{"formula": "Pd_Ta in ε-TaN(10-11) (N termination, site depth 3.3 Å)", "xc": "BEEF-vdW on rescaled rev-vdW-DF2 geometries", "remark": "the same calculation in rev-vdW-DF2 missed its lab check on pure metals", "substitution energy (Pd taken from solid Pd, Ta returned to solid Ta) [eV]": 3.56}
{"formula": "the reactant complex of the gas-phase protolysis MoO2(OH)Cl + H2O → MoO2(OH)2 + HCl", "case": "singlet", "xc": "ωB97X-D3(BJ)", "Mo-Cl distance (bond that the reaction breaks) [Å]": 2.30, "Mo-Cl Mayer bond order (bond that the reaction breaks)": 0.90, "H-O distance (bond that the reaction breaks) [Å]": 0.97, "H-O Mayer bond order (bond that the reaction breaks)": 0.96, "Mo-O distance (bond that the reaction forms) [Å]": 2.43, "Mo-O Mayer bond order (bond that the reaction forms)": 0.26}